DFT results

Bi3InSe6 (Cmc21) / SCAN+rVV10 (remark: doubtful) / electron effective mass: 0.17 m_e
Ba2 Ca1 Mn1 O6 (Fm-3m, cubic) / HSEsol / largest spin moment on one atom: 2.310 μB